DD-RSH-CAM gives a Sn substitutional on Te in Bi3SbTe6 [R-3m] (ordered alloy, 6c site with 3 Bi nearest neighbors at an average distance of 3.07 Å) a distance from the Sn atom to its nearest neighbour, Te (charge +4) of 2.93 Å, a displacement of the Sn atom from the lattice site (charge +4) of 1.26 Å, a distance from the Sn atom to its nearest neighbour, Te (charge 0) of 2.97 Å, a displacement of the Sn atom from the lattice site (charge 0) of 0.74 Å, a distance from the Sn atom to its nearest neighbour, Bi (charge -2) of 3.08 Å and a displacement of the Sn atom from the lattice site (charge -2) of 0.48 Å.